PtAgSn2 [P-3m1, No. 164] by DFT-r2SCAN → field gradient Vzz (Pt) -5.58 ×10²¹ V/m², field gradient's asymmetry (Pt) 0.00
Sc2O2S(0001)/PbSe(100) by r²SCAN+rVV10 with HSE06 band edges (remark: this method missed its lab check) → conduction offset (film less substrate) 1.75 eV
La3AuZn2 [P4/mmm], 197Au Mössbauer spectrum by DFT-r2SCAN → quadrupole splitting (Au) -0.72 mm/s, field gradient Vzz (Au) -6.76 ×10²¹ V/m², field gradient's asymmetry (Au) 0.00
LaAu4Sn12 [Im-3, No. 204], 197Au Mössbauer spectrum by DFT-r2SCAN → quadrupole splitting (Au) 0.90 mm/s, field gradient Vzz (Au) 8.48 ×10²¹ V/m², field gradient's asymmetry (Au) 0.00